CdAg$_5$Mg$_4$ (P4/mmm) | GGA-PBE | density of states within about 0.2 eV of the Fermi energy 0.281 states/eV per atom